PdAuIn2 intermetallic, (110) surface slab, thickness ≈ 12 Å | GGA-PBEsol | WF: 4.5 eV
SrCu2As2, (100) film, about 11 Å thick (on the ordered crystal's own axes), with Ni for the outermost Cu | GGA-PBEsol | WF: 4.0 eV
Sr3InO (strontium indium oxide) (space group P63/mmc), (10-10) surface plane, d_slab = 12.6 Å | mBEEF | WF: 3.3 eV
HfTi2Sb (hafnium titanium antimonide), (001) surface slab, ~8 Å thick, indexed on the ordered crystal's axes, outermost Ti replaced by Nb | r²SCAN | WF: 4.2 eV
CaNiSi3 (calcium nickel silicide) (space group I4mm), (100) surface plane, d_slab = 4.0 Å | HSE | WF: 4.2 eV
ZrAuGa intermetallic (space group Pnma), (010) surface plane, d_slab = 8.0 Å | WC | WF: 4.2 eV
La3Au2As4 (lanthanum gold arsenide) (space group C2/m), (110) surface plane, d_slab = 7.9 Å | vdW-DF3-opt2 | WF: 4.1 eV
Ca3Zn2Ge4 (space group C2/m), (010) surface, 4.2 Å film | r2SCAN+D3(BJ) | WF: 3.2 eV
Sc3CoAg2 (space group Cmmm), (010) surface, 13.7 Å film | GGA-PBEsol | WF: 3.5 eV
ScTiIr intermetallic (space group P-62m), (10-10) surface plane, d_slab = 9.4 Å | vdW-DF3-opt1 | WF: 3.6 eV
TiNi2 intermetallic (space group P63/mmc), (10-10) surface plane, d_slab = 8.1 Å | r²SCAN | WF: 4.2 eV
Pt3Cu4 (space group C2/m), (100) surface, 10.4 Å film | r2SCAN+SOC | WF: 4.8 eV
Mg2Si (space group P-62m), (10-10) surface, 6.1 Å film | GGA-PBEsol | WF: 4.0 eV
MoIr5Al4 intermetallic (space group P4/mmm), (101) surface plane, d_slab = 8.6 Å | HSE | WF: 3.9 eV
Ge2SbS3 (space group P21/m), two-dimensional structure, 2 layers thick | DFT-LDA | WF: 5.2 eV
Ni2CuAl2 intermetallic (space group R3m), (11-20) surface plane, d_slab = 9.3 Å | HSE | WF: 4.4 eV
ordered CoIn0.2Al0.8 (space group P4/mmm), (101) surface plane, d_slab = 5.6 Å | r²SCAN | WF: 4.1 eV
YTaGe (yttrium tantalum germanide) (space group P4/nmm), (100) surface plane, d_slab = 8.0 Å | HSE | WF: 3.8 eV
CoAu2Zn5 intermetallic, (100) surface slab, ~8 Å thick, indexed on the ordered crystal's axes, outermost Au replaced by Ag | GGA-PBEsol | WF: 4.5 eV
ZrCoPt2 intermetallic, (100) surface slab, thickness ≈ 8 Å, indexed as {110} in the underlying tetragonal cell, Ni substituted for the outermost Co | HSE (remark: doubtful) | WF: 4.4 eV
RhPd intermetallic, (0001) surface slab, thickness ≈ 9 Å, indexed as {0001} in the underlying hexagonal cell, Li substituted for the outermost Pd | DFT-LDA | WF: 2.9 eV
HfPdNi intermetallic (space group I4mm), (100) surface plane, d_slab = 8.2 Å | v2-sregTM | WF: 4.1 eV
CaLa4Zn5 intermetallic (space group P4/mmm), (110) surface plane, d_slab = 5.2 Å | GGA-PBEsol | WF: 2.8 eV
Mg8Pt2Ni intermetallic (space group C2/m), (110) surface plane, d_slab = 4.3 Å | GGA-PBEsol | WF: 3.1 eV